Compound, Space group, System, Method, Remark, Result
Hf2Si3C5, P3m1, "N substituting for C (site 5 of 5), 1 in 15", DFT-PBEsol, -, substitution energy -1.00 eV
fcc Ir, No. 225, "(110) facet, 8.1 Å slab", DFT (r2SCAN), -, density of states within about 0.2 eV of the Fermi level 1.154 states/eV per atom
Si4GeC3, P-43m, -, PBEsol+D3(BJ), doubtful, density of states within about 0.4 eV of the Fermi level 0.112 states/eV per atom
Zr3Ru3VSi2, No. 189, -, DFT-PBE, doubtful: the cell and its end members may not have kept one structure, energy of mixing from ZrRuSi and ZrRuV in the P-62m structure -34.56 meV/atom
ordered Sn0.125Ge0.125Si0.75O2, No. 5, -, DFT-PBE, doubtful: it includes the strain energy of another functional's geometry, energy of mixing from GeSi3O8 and SnSi3O8 in the C2 structure -0.040 meV/atom
Mg2TiGeO6, R3, "Ga substituting for Ge, 1 in 4", HSEsol, -, theoretical widest gap near the Fermi level 4.625 eV; theoretical gap between filled and empty levels 0.000 eV; net spin moment of the cell 1 μB; largest spin moment on one atom 0.142 μB
ordered W0.5Mo0.5N, No. 146, -, DFT-PBEsol, -, theoretical band gap 0.00 eV
ordered Sc0.5In0.25Al0.25N, No. 12, "(010) facet, 7.9 Å slab", DFT (LDA), doubtful: it includes the strain energy of another functional's geometry, surface energy 2.59 J/m2
Fe2CuNi, No. 123, -, vdW-DF-cx, -, magnetic moment 1.49 μB/atom
wurtzite InSb, No. 186, "(11-20) facet, 4.7 Å slab", MACE-MPA-0+D3(BJ) (machine-learned potential), -, surface energy 0.50 J/m2
SrHfBi4Sb2, P-4m2, -, DFT-PBEsol, -, density of states within about 0.4 eV of the Fermi level 0.601 states/eV per atom
TiTa2NbC4, No. 10, "neutral missing niobium atom, supercell size: 32 atoms, reference: pure elements", DFT-PBEsol, -, formation energy 5.50 eV